Computed values

Compound & Symmetry & Theory & Remark & Formation energy [eV/atom] \\
\hline
ScZrCo2In & Cmmm & r²SCAN & doubtful: it includes the strain energy of another functional's geometry & -0.23 \\
TiNbCo4 & F-43m & PBEsol & - & -0.28 \\
La16Fe4Al9 & Amm2 & PBE & - & -0.16 \\
CaMgOS & Cm & MACE-MPA-0+D3(BJ) (machine-learned potential) & - & -2.31 \\